We ran HSE06 on a vacancy on the indium sublattice (VIn) in cubic indium arsenide in F-43m, #216 and found that its transition level above valence band (+3/+1) is 0.16 eV, its transition level below conduction band (+3/+1) is 0.27 eV, its transition level above valence band (+1/0) is 0.43 eV and its transition level below conduction band (+1/0) is 0.00 eV. We ran r2SCAN with HSE06 band edges on a cobalt self-interstitial (Co_i) in rhombohedral BCoO3 in R-3c, #167 (remark: further charges may be stable) and found that its transition level above valence band (+2/0) is 1.87 eV and its transition level below conduction band (+2/0) is 1.40 eV. When interstitial H in SrSn3S4 in Pm is calculated with HSE06, the transition level above valence band (+1/-1) is 0.55 eV and the transition level below conduction band (+1/-1) is 0.53 eV. When Ho on Ag's site in Ag2GaBO4 in I-4 (site 2a at 0 0 0) is calculated with r2SCAN with HSE06 band edges (remark: further charges may be stable; 4f levels left out), the transition level above valence band (+1/0) is 2.04 eV. We ran DD-RSH-CAM on a tellurium-on-lead antisite (TePb) in B1 lead telluride (remark: further charges may be stable) and found that its transition level above valence band (+2/+1) is 0.42 eV, its transition level below conduction band (+2/+1) is 0.51 eV, its transition level above valence band (+1/-2) is 0.53 eV and its transition level below conduction band (+1/-2) is 0.41 eV. When lanthanum substituting for barium (LaBa) in cubic Ba4O19Sb6 in I23, #197 is calculated with r2SCAN with HSE06 band edges (remark: further charges may be stable), the transition level above valence band (+1/0) is 2.73 eV and the transition level below conduction band (+1/0) is 0.05 eV. We ran HSE06 on a vacancy on the tellurium sublattice (VTe) in tetragonal calcium tin telluride (Ca3SnTe4) in P4/mmm, #123 (site 1d at 0.5 0.5 0.5) and found that its transition level above valence band (-1/-2) is 0.96 eV and its transition level below conduction band (-1/-2) is 0.01 eV. We ran HSE06 on a vacancy on the zinc sublattice (VZn) in cubic zinc beryllium telluride (Zn3BeTe4) in P-43m, #215 (remark: further charges may be stable) and found that its transition level above valence band (0/-1) is 0.21 eV and its transition level below conduction band (0/-1) is 2.57 eV. When silicon substituting for aluminum (SiAl) in trigonal silver zinc aluminum fluoride (AgZnAlF6) in P-31c, #163 is calculated with r2SCAN with HSE06 band edges, the transition level above valence band (+1/-1) is 3.87 eV and the transition level below conduction band (+1/-1) is 0.78 eV. When a fluorine self-interstitial (F_i) in α-yttrium fluorosulfide in P4/nmm, #129 is calculated with HSE06, the transition level above valence band (+1/-1) is 1.86 eV and the transition level below conduction band (+1/-1) is 0.42 eV. We ran r2SCAN with HSE06 band edges on O on F's site in SrZnF4 in I41/a and found that its transition level above valence band (+2/+1) is 1.23 eV. When Nd on Ag's site in Ag2BeSnSe4 in I-4 (site 2c at 0 0.5 0.25) is calculated with HSE06 (remark: further charges may be stable; 4f levels left out), the transition level above valence band (+2/0) is 1.19 eV and the transition level below conduction band (+2/0) is 0.24 eV. We ran DD-RSH-CAM on an arsenic self-interstitial (As_i) in c-boron arsenide and found that its transition level above valence band (+1/0) is 0.38 eV, its transition level below conduction band (+1/0) is 1.42 eV, its transition level above valence band (0/-1) is 0.98 eV and its transition level below conduction band (0/-1) is 0.82 eV. We ran r2SCAN with HSE06 band edges on a niobium-on-gallium antisite (NbGa) in monoclinic gallium niobate (GaNbO4) in C2/m, #12 (remark: further charges may be stable) and found that its transition level above valence band (-1/-2) is 4.86 eV and its transition level below conduction band (-1/-2) is 0.26 eV. We ran HSE06 on cobalt substituting for carbon (CoC) in zinc-blende silicon carbide (remark: further charges may be stable) and found that its transition level above valence band (+1/0) is 2.19 eV. We ran HSE06 on a vacancy on the oxygen sublattice (VO) in monoclinic CCa5O11Si2 in P21/c, #14 (site 4e at 0.03 0.15 0.62) (remark: further charges may be stable) and found that its transition level above valence band (+2/0) is 3.43 eV and its transition level below conduction band (+2/0) is 2.96 eV. When Se vacancy in InSiSe3 in C2/m (site 4i at 0.31 0 0.39) is calculated with HSE06 (remark: further charges may be stable; From another starting structure this defect rearranged the whole cell, so a lower form exists, its energies are upper limits, and its levels may be wrong), the transition level above valence band (+2/+1) is 0.08 eV, the transition level below conduction band (+2/+1) is 1.17 eV, the transition level above valence band (+1/0) is 0.23 eV and the transition level below conduction band (+1/0) is 1.02 eV. We ran HSE06 on a hydrogen interstitial defect (H_i) in orthorhombic sodium platinum selenide (Na2PtSe2) in Cmc21, #36 and found that its transition level above valence band (+1/-1) is 0.98 eV and its transition level below conduction band (+1/-1) is 0.85 eV. When a nickel interstitial defect (Ni_i) in non-crystalline La–O (40 at.% La and 60 at.% O) (mean over sites) is calculated with HSE06 (remark: this method failed its lab check; a learned potential made the glass), the transition level above valence band (+3/+2) is 1.00 eV, the transition level below conduction band (+3/+2) is 3.77 eV, the transition level above valence band (+2/+1) is 2.51 eV, the transition level below conduction band (+2/+1) is 2.26 eV, the transition level above valence band (+1/0) is 3.47 eV and the transition level below conduction band (+1/0) is 1.30 eV. We ran DD-RSH-CAM on chlorine substituting for sulfur (ClS) in orthorhombic GeS2Tl in Pnma, #62 (site 4c at 0.01 0.25 0.92) and found that its transition level above valence band (+1/-1) is 1.51 eV and its transition level below conduction band (+1/-1) is 0.80 eV. We ran HSE06 on a tellurium substitutional (TeSi) in c-silicon (remark: further charges may be stable) and found that its transition level above valence band (+2/+1) is 0.67 eV, its transition level below conduction band (+2/+1) is 0.48 eV, its transition level above valence band (+1/0) is 0.99 eV and its transition level below conduction band (+1/0) is 0.16 eV. In experiments on Si (Fd-3m), the defect level above the valence band is 0.73 eV (for Te, double donor, Te+/Te2+ (A-center), optical threshold, approximate, photo-ESR), the defect level below the conduction band is 0.4108 eV (single crystal, for Te, double donor, +/2+, isolated tetrahedral, 1s(A1) ground state), the defect level below the conduction band is 198.8 meV (for Te, donor, optical ionisation energy) and the defect level below the conduction band is 198.8 meV (for Te, neutral substitutional donor, ground state 1s(A1)). When interstitial Dy in TlDySe2 in R-3m is calculated with HSE06 (remark: 4f levels left out), the transition level above valence band (+3/+1) is 0.55 eV, the transition level below conduction band (+3/+1) is 1.15 eV, the transition level above valence band (+1/0) is 1.15 eV and the transition level below conduction band (+1/0) is 0.55 eV. We ran HSE06 on chromium substituting for hafnium (CrHf) in non-crystalline Hf–Si–O (16.7 at.% Hf, 16.7 at.% Si and 66.7 at.% O) (mean over sites) (remark: this method failed its lab check; a learned potential made the glass) and found that its transition level above valence band (+1/0) is 1.12 eV, its transition level below conduction band (+1/0) is 4.82 eV, its transition level above valence band (0/-1) is 2.41 eV, its transition level below conduction band (0/-1) is 3.53 eV, its transition level above valence band (-1/-2) is 4.62 eV and its transition level below conduction band (-1/-2) is 1.32 eV. When sulfur substituting for oxygen (SO) in α-zinc metaphosphate (site 8f at 0.12 0.07 0.66) is calculated with r2SCAN with HSE06 band edges (remark: further charges may be stable), the transition level above valence band (+3/+2) is 0.05 eV.